Calculated properties

Calculations on Y4Cu3In intermetallic (Pmm2, no. 25) with r2SCAN (remark: metallic, and in good metals electrons carry most of the heat) yield a bulk-to-shear modulus ratio of 3.51, a v_l of 3.97 km/s, a shear sound velocity of 1.81 km/s, an average speed of sound of 2.04 km/s, a Debye temperature T_D of 213 K and an amorphous limit of the lattice thermal conductivity of 0.52 W/m-K.
With r2SCAN, we obtain for the lead lutetium sulfide PbLu2S4 (Pnma, no. 62) a bulk-to-shear modulus ratio of 1.90, a v_l of 3.99 km/s, a shear sound velocity of 2.22 km/s, an average speed of sound of 2.47 km/s, a Debye temperature T_D of 257 K and an amorphous limit of the lattice thermal conductivity of 0.57 W/m-K.
Calculations on Sr7Mn4O13 (P21/c) with r2SCAN+U yield a bulk-to-shear modulus ratio of 1.70, a v_l of 5.64 km/s, a shear sound velocity of 3.24 km/s, an average speed of sound of 3.60 km/s, a Debye temperature T_D of 444 K and an amorphous limit of the lattice thermal conductivity of 1.2 W/m-K.
Calculations on HLiO3PTl (C2, no. 5) with r2SCAN+rVV10 yield a bulk-to-shear modulus ratio of 2.70, a v_l of 2.96 km/s, a shear sound velocity of 1.48 km/s, an average speed of sound of 1.66 km/s, a Debye temperature T_D of 207 K and an amorphous limit of the lattice thermal conductivity of 0.58 W/m-K.